Computed values

Q: What does LAK on r²SCAN geometries give for a Ga atom (bonded to 4 O; 2.86 Å from the defect) at interstitial H (charge -1; as H on metal; nearest metals Ga at 1.7 Å, Ga at 1.8 Å, Ga at 2.7 Å, Ga at 2.9 Å and Zn at 3.2 Å) in a-InGaZnO (In:Ga:Zn = 1:4:1) (remark: such values missed their lab check; a learned potential made the glass; usually not the lowest form at this charge; the sign means little, as η is near 1)?
A: The nuclear quadrupole coupling constant C_Q of ⁷¹Ga is -12.9 MHz.

Task: estimate the HSE06 on r²SCAN geometries result for a Ga atom (bonded to 4 O; 3.34 Å from the defect) at an O vacancy with one H 2.2 Å away (charge -1; as H on metal; the missing O was bonded to 2 Ga and 1 Zn; the metals nearest to the vacant site are Ga at 1.2 Å, Zn at 1.9 Å, Ga at 2.4 Å, Ga at 2.7 Å and Zn at 3.1 Å) in amorphous Ga-Zn-O with Ga:Zn = 2:1 (remark: such values missed their lab check; a learned potential made the glass; metals trap two of the electrons).
Answer: nuclear quadrupole coupling constant C_Q of ⁷¹Ga 23.0 MHz